At the PBEsol on r2SCAN geometries level, Cu diffusing by the vacancy mechanism in NbN [No. 187] (on N's site, paired with a vacancy of N) (remark: not checked against measurements; activation energies built on it missed their lab check) shows a migration barrier within the (001) plane of 2.55 eV, an upper bound on the migration barrier for three-dimensional diffusion of 5.21 eV and a highest transition-state energy among the impurity hops, referenced to the ground-state impurity–vacancy complex of 0.68 eV.
At the PBEsol (partly with r2SCAN force constants) + T-matrix and Boltzmann transport level, the Pt_Al defect in α-Al2O3 [No. 167] (charge +1, no free-carrier scattering, 1e20 defects/cm³, averaged over directions) (remark: the same calculation in r2SCAN missed its lab check on dopants that give free carriers) shows a lattice thermal conductivity at 300 K with defect scattering from the mass difference only of 25.8 W m⁻¹ K⁻¹.
According to PBEsol + Kubo-Greenwood, randomly placed Rh atoms on Si sites in Rh2Si [Pnma] (6.2 per 100 lattice sites, or 19% of the Si sites, atoms at rest, averaged over directions) (remark: not checked against measurements; may be somewhat high, as the method gives the perfect crystal a resistivity too; the perfect host distorts too) has a residual electrical resistivity of 106 uOhm cm and a ratio of residual resistivity ρ0 to defect content of 17 μΩ cm per % of sites.
According to optB88-vdW//rev-vdW-DF2, the elementary step SiBr2I2* + * → SiBrI2* + Br* on NbSi2(10-12) with Si termination (remark: not checked against measurements) has a reaction energy for separately adsorbed reactants and products of -1.48 eV.
According to r2SCAN+rVV10//rev-vdW-DF2, MoCl4 on Si-precovered Mo(110) (10.7 Si/nm²) (1.12 nm² cell) (remark: the same calculation in rev-vdW-DF2 missed its lab check on clean surfaces; an adsorbed state may be short-lived; it may split as it lands) has a ΔE_ads relative to the clean surface (positive = weaker adsorption) of 3.44 eV.
At the transition-state theory on r2SCAN-D4//PBE0-D3(BJ) with Lindemann falloff level, the gas-phase reaction Al(N(CH3)2)3 → AlH(N(CH3)2)2 + CH3NCH2 (remark: the same calculation in ωB97M-V missed its lab check on main-group rates; the saddle lies below the separated products) shows a log10(k/s⁻¹) at 300 °C and 100 Pa N2 of -1.4.
At the r2SCAN with HSE06 band edges level, the Zr_Sc defect in cubic Sc2O3 (on the 8a site with 6 O neighbours at a mean 2.12 Å, in the growth that favours it most, with chemical potentials relative to the elements of -0.41 eV for Zr and -1.53 eV for Sc) (remark: not checked against measurements) shows a defect formation energy ΔHD,q (q = +1, EF = EV) of -4.18 eV, a defect formation energy ΔHD,q (q = -1, EF = EV) of 5.84 eV and a midgap formation energy of -1.34 eV.
At the rev-vdW-DF2//r2SCAN+rVV10 level, an inhibitor layer of bis(dimethylamino)dimethylsilane (bound by SiMe2(NMe2)2 + H* → SiC4H12N* + C2H7N) on amorphous Ta2O5 with 4.7 OH per nm² (1.27 nm² cell) (remark: r2SCAN+rVV10 missed its lab check on layers' densities and losses; one patch of a glass that a learned potential made; the slab has a lower form) shows an areal density at saturation (limit: no sites left, or further molecules bound more than 1.0 eV less strongly than the first) of 3.1 molecules per nm².
According to rev-vdW-DF2, WI2(ads) → WI(ads) + I(ads) on Si-terminated tetragonal WSi2(112) (remark: this method missed its lab check) has an Ea from the adsorbed reactant of 0.25 eV.
According to LAK with a full core hole on r2SCAN geometries, an O atom (neighbours Ga at 1.83 Å (which has 4 O), Ga at 1.86 Å (3 O), Zn at 1.97 Å (4 O); 3.02 Å from the defect) at an O vacancy (charge 0; the missing O was bonded to 1 In, 1 Ga and 1 Zn; nearest metals Zn at 1.3 Å, Ga at 2.0 Å, In at 2.4 Å, Ga at 3.2 Å and Ga at 3.5 Å) in InGaZnO4 quenched into the amorphous state at 270 K ps⁻¹ (remark: such values missed their lab check; a learned potential made the glass) has an E_onset(with defect) − E_onset(without defect) for the same atom's O K-edge absorption of -0.27 eV and a centre-of-gravity shift of the O K-edge absorption spectrum with respect to the same atom in the defect-free cell of 0.11 eV.
According to DFT (LDA), polar orthorhombic (Pca21) Hf0.5Zr0.5O2 with Sn on 6.25% of the cation sites (stress-free, one quasi-random Hf15Zr15Sn2O64 cell, single domain, axis 1 the long one and 3 along the polarization as counted from fluorite) (remark: not checked against measurements) has a stiffness matrix element C44 of 91 GPa, a stiffness matrix element C55 of 92 GPa and a stiffness matrix element C66 of 134 GPa.
At the transition-state theory on r2SCAN+rVV10 level, the reaction [C2H3O2]* + AlMe2(OiPr) → Me* + [C2H3O2]AlMe(OiPr)* (AlMe2(OiPr) = isopropoxodimethylaluminium) at a full inhibitor layer of acetic acid (bound by AcOH → C2H3O2* + ½ H2; 6.7 per nm²) on bare Cu(111) (1.48 nm² cell, gas at 10 Pa) (remark: not checked against measurements; from a constrained structure, not a true saddle; with estimated vibrations) shows an Arrhenius activation energy of the reaction from the adsorbed state at 250 °C of 0.67 eV, a log10 of the prefactor of the reaction from the adsorbed state in s⁻¹ at 250 °C of 13.1, a log10 of the rate constant from the adsorbed state in s⁻¹ at 250 °C of 6.6 and a log10 of the reaction probability per surface collision at 250 °C of -4.7.
At the PBEsol on r2SCAN geometries level, migration of the Co interstitial in Ta [No. 229] (remark: the same calculation in r2SCAN missed its lab check) shows an energy of the highest transition state relative to the substitutional impurity of 2.60 eV.
At the PBEsol (partly with r2SCAN force constants) + T-matrix and Boltzmann transport level, Al on Zn's site in wurtzite ZnO [P63mc] (charge +1, no free-carrier scattering, 1e20 defects/cm³) (remark: the same calculation in r2SCAN missed its lab check on dopants that give free carriers; the defect's scattering is probably a little low) shows a mean phonon-defect scattering rate τ⁻¹ at a frequency of 1.5 THz of 1.2 ns⁻¹, a mean phonon-defect scattering rate τ⁻¹ at a frequency of 2 THz of 3.4 ns⁻¹, a mean phonon-defect scattering rate τ⁻¹ at a frequency of 3 THz of 22 ns⁻¹ and a mean phonon-defect scattering rate τ⁻¹ at a frequency of 4 THz of 41 ns⁻¹.
At the PBE0-D3(BJ)//ωB97X-D3(BJ) level, gaseous RuMeCl (name: chloro(methyl)ruthenium) (remark: the singlet is spin-contaminated, so the true gap may differ much; a ground state's spin is unsure) shows a ΔE_elec(singlet − quintet) of 0.55 eV.
According to RPBE//rev-vdW-DF2, the RuH(PF2)2(PF3)2* fragmentation step giving RuH(PF2)(PF3)2* + PF2* on an Ru(0001) slab (remark: a bond is so stretched that an adsorbate may be little more than its pieces; the saddle has no imaginary mode on a rigid slab; the path may not begin at the reactant's pose) has an Ea from the adsorbed reactant of 0.14 eV.
At the LC-ωPBE level, a threefold-coordinated N with a dangling bond (bonded to three Ga) near the Al2O3/GaN(0001) interface (1.1 Å into the GaN from interface 2, the N face, (000-1), of GaN against Al2O3, total charge 0, reaction: among the atoms of N• + H2, a step that breaks N-H and forms N-H) (remark: one path at one site in one model; a more direct path may be much lower; the dangling bond's spin starts on another atom; not checked against measurements) shows a transition-state energy, ETS, with the bare neutral dangling bond and H2 in the gas phase as the energy zero of 0.86 eV.
At the DFT (r2SCAN) level, the Hf_i defect in monoclinic HfO2 (net spin 0 μB at charge +2 and 1 μB at charge +1) (remark: a lower electronic state was found; the host also self-traps holes; such energies were too low in their lab check) shows a vertical luminescence energy for valence-band hole capture, initial defect charge +1 of 2.69 eV and a Franck-Condon photoionization energy for hole release from charge +2 of 4.22 eV.
According to RPBE//rev-vdW-DF2, an adlayer of atomic C on Ni(111) (0.85 nm² cell) (remark: not checked against measurements; the surface itself rearranges; lies above a mixture of thinner and denser layers in rev-vdW-DF2) has an E_f per adsorbate at 7.1 nm⁻² (average, referenced to CH4(g) and H2(g)) of 2.06 eV.
According to DFT (LDA), tantalum and nitrogen co-doped monoclinic HfO2 (P21/c) with cation-site and anion-site dopant fractions of 12.5% and 6.25% respectively (stress-free, one quasi-random Hf28Ta4O60N4 cell) (remark: not checked against measurements) has an average ion-clamped dielectric constant ε∞ of 5.37.
At the r2SCAN+rVV10 level, Hf0.5Zr0.5O2 (Pca2₁) doped with Ge at 3.12% of the cation sublattice (stress-free, one quasi-random Zr16Hf15GeO64 cell, uniform polarization reversal with the polar and spacer layers swapping roles) shows an average anion displacement during polarization switching, measured against the cations of 0.533 Å and an effective charge of an anion over its travel of -1.95 e.
At the DFT (r2SCAN) level, the W_i defect in YAG (Y3Al5O12) [No. 230] (remark: this charge state isn't settled) shows a tungsten Bader net charge at a total defect charge of +3 of 1.92 e and a tungsten Bader net charge at a total defect charge of +2 of 1.37 e.
At the r2SCAN-D4/SMD//B3LYP-D4 level, F⁻-mediated splitting of GeH3-SiH3 (SiGe model cluster) at its Ge–Si bond under aqueous conditions (3 further explicit waters, etchant at 1 mol/L, direct path with no adduct) (remark: this method missed its lab check) shows a free energy of the pre-reaction complex with respect to the isolated reactants at 25 °C of 32.7 kJ mol⁻¹, a Gibbs energy of the first intermediate relative to the separated reactants (with the bond broken and a new group on the center, 25 °C) of 164.2 kJ/mol, a G(INT2) − G(separated reactants) at 25 °C (bond broken, new group on the center) of 154.7 kJ mol⁻¹, a TS3 free energy referenced to the free reactants (H transfer, 25 °C) of 154.2 kJ mol⁻¹ and a Gibbs free energy of the product complex relative to the separated reactants at 25 °C of 46.6 kJ mol⁻¹.
At the PBEsol on HSE06 geometries level, a vacancy of P in zinc-blende InP [F-43m] (charge 0, spin 1/2, about D2d symmetry, nucleus: P with 4 In at 2.56 to 2.65 Å, 2.65 Å from the atom with the most spin, mean of 4 alike) (remark: this charge is never the stable one; a mean over unlike nuclei or directions) shows a spin density integrated over the atom's Voronoi cell of -0.002 electrons.
At the r2SCAN+rVV10 level, the reaction Si-O + H2O → Si-OH + H-O of one molecule with one Si-O bond in organosilicate glass (SiCOH) with two methyl groups to three Si (modelled as Si27C18O45H54) (lowest found in a search over such bonds) (remark: barely checked against measurements; the glass is a bond-switching model; probably about 0.2 eV too low, to judge by coupled cluster on molecules) shows a relative TS energy ΔETS (w.r.t. the gas-phase reactant and guest-free glass) of 0.83 eV.
According to DD-PBE0 on HSE06 geometries, the Vac_Ge–Vac_Si pair in zincblende Si0.5Ge0.5 [No. 216] (an ordered alloy, charge -3, spin 1/2, about C1 symmetry, nucleus: Si with 3 Ge at 2.41 to 2.51 Å, 5.55 Å from the atom with the most spin) (remark: sensitive to the k-mesh; rough, as it's sensitive to the k-mesh; the isotropic part lacks core polarization) has a ²⁹Si isotropic hf coupling (Axx + Ayy + Azz)/3 of 21.7 MHz and an A_dip(²⁹Si) (A∥ = A_iso + 2A_dip) of -0.47 MHz.
According to transition-state theory on HSE06-D3(BJ)//r2SCAN+rVV10, PH3 adsorbed on dehydrated a-SiO2 (1.4 free OH nm⁻², strained and exposed Si) (1.45 nm² cell) (remark: not checked against measurements; one patch of a glass that a learned potential made; the slab has a lower form) has an activation energy of non-dissociative desorption at 250 °C (Arrhenius) of 0.58 eV, a lg(k_des/s⁻¹), molecular desorption, T = 150 °C of 8.6, a lg(k_des/s⁻¹), molecular desorption, T = 250 °C of 9.9, a lg(k_des/s⁻¹), molecular desorption, T = 350 °C of 10.8 and a lg(k_des/s⁻¹), molecular desorption, T = 450 °C of 11.5.
According to r2SCAN+rVV10, a 5-layer stack of MoS2 in AbA CaC BcB CaC AcA stacking (sites lettered from the bottom, anions in capitals) (remark: not checked against measurements) has a change in average atomic-site electrostatic potential from layer 4 to layer 5 (numbered from the bottom up) of -8.6 mV and a charge transfer (CT) in electrons from lower layer 4 to upper layer 5 of 0.05 ×10¹² cm⁻².
According to DFT (r2SCAN), wurtzite AlN co-doped with 12.5% Mg and 12.5% Zr on the cation sublattice, with the dopants restricted to every other basal plane (stress-free, Al36Mg6Zr6N48 cell) (remark: the same calculation in r2SCAN+rVV10 missed its lab check) has an optical dielectric constant normal to the c-axis of 4.78 and a high-frequency dielectric constant parallel to the c axis of 4.91.
According to r2SCAN+rVV10//rev-vdW-DF2, PF3 on Al-terminated RuAl(100) with 7.4 preadsorbed Al atoms per nm² (1.07 nm² cell) (remark: the same calculation in rev-vdW-DF2 missed its lab check on clean surfaces; an adsorbate has partly split; an adsorbed state may be short-lived) has a ΔE_ads relative to the clean surface (positive = weaker adsorption) of 0.85 eV.
At the PBEsol on HSE06 geometries level, the Ni_Ga defect in GaN (charge 0, spin 3/2, about C3v symmetry, nucleus: Ni with 4 N at 1.94 to 1.95 Å, part of the defect and with the most spin) shows a spin density integrated over the atom's Voronoi cell of 1.701 electrons.
According to transition-state theory on optB88-vdW//r2SCAN+rVV10, the reaction Hf(NMe2)4 → Hf(NMe2)3* + NMe2* (Hf(NMe2)4 = tetrakis(dimethylamido)hafnium) at a full inhibitor layer of 3-hexyne (bound by hexyne + H* → C6H11*; 2.8 per nm²), less one molecule per cell, on Cu2O(100) with bridging OH at an areal density of 5.6/nm², standing in for copper's native oxide (1.43 nm² cell, gas at 10 Pa) (remark: not checked against measurements; an unconfirmed saddle; with estimated vibrations) has a log10 of the rate constant from the adsorbed state in s⁻¹ at 250 °C of -1.9.